[r²SCAN] CaInCrSe₄ (Imma): bulk elastic modulus = 57 GPa